DFT results

| Formula | Symmetry | System | Functional | Remark | Result |
|---|---|---|---|---|---|
| HfZrO₄ (hafnium zirconate) | P2₁ | Pt at the Hf position (Pt(Hf)), ordered alloy | DFT-HSE06 | spin-orbit coupling matters here, and is left out; less sure for a partly filled d or f shell; a charge may not be stable; the carriers may be the host's own; the host's gap may be too narrow | transition level above valence band (+2/+1) 0.27 eV; transition level below conduction band (+2/+1) 5.46 eV |
| wurtzite AlN | P63mc | Ca on Al's site next to Li on Al's site, in its lowest form at each charge | DFT-HSE06 | the pair may not be bound; its two charges lie on unlike sites or axes; not checked against measurements | transition level above valence band (-2/-3) 2.62 eV; pressure coefficient of the transition level's height above the valence band (-2/-3) 6 meV/GPa; pressure coefficient of the transition level's depth below the conduction band (-2/-3) 38 meV/GPa |
| Ge₄SeS₃ | P1̄ | Ti interstitial (Tiᵢ), ordered alloy | DFT-HSE06 | a lower state may be missing; less sure for a partly filled d or f shell; a charge may not be stable; this method missed its lab check | transition level above valence band (-1/-2) 1.48 eV; transition level below conduction band (-1/-2) 0.16 eV |
| cubic diamond (carbon) | - | H interstitial adjacent to a substitutional As atom (Hᵢ–As(C)), total magnetization (μB): 0 for q = +2, 1 for q = +1 | DD-r2SCAN | the pair isn't bound at some charges | transition level above valence band (+2/+1) 0.66 eV; transition level below conduction band (+2/+1) 4.92 eV |
| c-diindium trioxide | - | Zr at the In position adjacent to Zn at the In position (Zr(In)–Zn(In)), lowest-energy structure taken separately for each charge | DD-r2SCAN | the pair may not be bound; not checked against measurements | transition level above valence band (+2/+1) 0.66 eV; pressure coefficient of the transition level's height above the valence band (+2/+1) -14 meV/GPa; pressure coefficient of the transition level's depth below the conduction band (+2/+1) 50 meV/GPa |
| GaN (gallium mononitride) | - | H interstitial adjacent to O at the N position (Hᵢ–O(N)), net spin moment: 1 μB for charge +1, 0 μB for charge 0, metastable defect configuration for charge 0 | DFT-HSE06 | one charge is never the lowest (negative U); the pair isn't bound at some charges | transition level above valence band (+1/0) 2.98 eV; transition level below conduction band (+1/0) 0.23 eV |
| α-aluminum(III) oxide | R3̄c | vacancy on the O sublattice adjacent to F at the O position (V(O)–F(O)), total magnetization (μB): 1 for q = +2, 0 for q = +1 | DD-r2SCAN | the pair isn't bound at some charges | transition level above valence band (+2/+1) 4.85 eV; transition level below conduction band (+2/+1) 5.30 eV |
| bixbyite lanthanum sesquioxide | - | Ta interstitial (Taᵢ) | r2SCAN with HSE06 band edges | a lower state may be missing; spin-orbit coupling matters here, and is left out; less sure for a partly filled d or f shell; r2SCAN misplaces the host's 4f levels; a charge may not be stable; the host's gap may be too narrow | transition level above valence band (0/-1) 4.38 eV; transition level below conduction band (0/-1) 0.55 eV |
| O on Te's site beside O on Te's site in the same plane in free-standing monolayer 2H-MoTe2 | - | - | r2SCAN+rVV10 + SOC | such values missed their lab check | transition level above valence band (0/-1) 1.14 eV; transition level below conduction band (0/-1) -0.10 eV; transition level relative to the vacuum level (0/-1) -3.81 eV; transition level above valence band (-1/-2) 1.68 eV; transition level below conduction band (-1/-2) -0.65 eV; transition level relative to the vacuum level (-1/-2) -3.26 eV |
| MgZnO2 | Pmc21 | Mo on Zn's site, an ordered alloy | r2SCAN with HSE06 band edges | less sure for a partly filled d or f shell; an unsure finite-size correction; the host's gap may be too narrow | transition level above valence band (+4/+3) 0.42 eV; transition level below conduction band (+4/+3) 3.44 eV; transition level above valence band (+3/+2) 1.34 eV; transition level below conduction band (+3/+2) 2.52 eV |
| Ga₇AlAs₈ | F4̄3m | Ni at the Al position (Ni(Al)), ordered alloy | DFT-HSE06 | spin-orbit coupling matters here, and is left out; less sure for a partly filled d or f shell; a charge may not be stable; this method missed its lab check | transition level above valence band (-1/-2) 1.31 eV; transition level below conduction band (-1/-2) 0.18 eV |
| beta-trisilicon tetranitride | - | O interstitial adjacent to the O interstitial (Oᵢ–Oᵢ), net spin moment: 0 μB for charge 0, 1 μB for charge -1, metastable defect configuration for charge -1 | HISS | this method missed its lab check | transition level above valence band (0/-1) 2.51 eV; transition level below conduction band (0/-1) 4.12 eV |